DFT results

PdNi7Ge7Si (Pm) by MS2 → electronic density of states near the Fermi level (within about 0.4 eV) 0.325 states/eV per atom
L12 NbZn3 (Pm-3m) by optB88-vdW → second-order elastic constant C44 83.70 GPa, VRH Poisson's ratio 0.259, longitudinal wave speed cL in a polycrystal 5.229 km/s, transverse acoustic velocity vT in polycrystalline form 2.982 km/s, elastic-constant Debye temperature TD 396.5 K
SrCaCd4Sb4 (C2/m) by r²SCAN → average volume per atom 29.9 Å^3/atom
IrPtPd2Si4 (Pm) by PET-OMat-S (machine-learned potential) (remark: without LO-TO splitting) → highest Γ-point phonon frequency 401 cm⁻¹
Ga2Al2GeO8 (Cm), +2% [001] uniaxial strain by GGA-PBEsol → strain-induced change in total energy 3.014 meV/atom, longitudinal stress in uniaxial tension (+) or compression (−) 4.803 GPa
Cr2Br5 (C2/c) by GGA-PBE (remark: doubtful: the gap is so narrow that the bands may be inverted) → electron effective mass 1.12 mₑ
MgCd2SeTe2 (P3m1), -1.6% uniaxial strain along [1-100] by HSE06@PBE → theoretical lowest direct bandgap 1.555 eV
Na2Li3MnO4 (Aea2) by PBE+U → largest single-site spin moment (m_max) 3.770 Bohr magnetons